Within PBE, a sheet of SnSSe (remark: doubtful) is found to have an electron affinity (EA) of 6.16 eV.

Within r²SCAN, a sheet of NiIBr (remark: doubtful) is found to have an electron affinity (EA) of 4.30 eV.